First-principles data

Task: estimate the r2SCAN+rVV10 result for YAgMgTe3 in P21/m.
Answer: shear modulus 20.7 GPa, Young's modulus 54.2 GPa, Poisson ratio 0.31, density 6.16 g/cm³, hydrostatic bulk modulus 46.5 GPa and universal anisotropy index 0.88